silicon, point defect Ti_i, most stable geometry for each charge state / HSE / diagonal component of the isotropic elastic dipole tensor, P11 = P22 = P33 (charge state +1, EF at VBM, positive for lattice expansion) 5.4 eV